Within r2SCAN meta-GGA, Cu3(P2O7)2 (P-1) is found to have an average atomic basin volume of copper from Bader analysis of 8.0 Å3, an average atomic basin volume of phosphorus from Bader analysis of 2.8 Å3 and an average atomic basin volume of oxygen from Bader analysis of 13.7 Å3.

K2Ca2IrO6 (C2/m) was studied in r2SCAN meta-GGA, where its enthalpy of formation equals -1.99 eV/atom.

Ag(HF₂)₂F₂ (C2/m, no. 12) was studied in r²SCAN+rVV10 shifted to the HSE06 gap, where its index of refraction at 589 nm for light polarized 12° from the c-axis equals 1.87, its principal refractive index at 589 nm (8° from b) equals 1.90 and its refractive index nearly perpendicular to (100) at a wavelength of 589 nm equals 2.10.

YMn₂Si (R3m, no. 160) was studied in r2SCAN meta-GGA, where its Y 4d orbital occupancy per atom equals 2.2, its yttrium 4d band centre (filled states only, Fermi level at zero) equals -2.19 eV, its Mn 3d orbital occupancy per atom equals 5.7, its manganese 3d band centre (filled states only, Fermi level at zero) equals -3.49 eV, its Si 3p orbital occupancy per atom equals 3.4 and its silicon 3p band centre (filled states only, Fermi level at zero) equals -3.35 eV.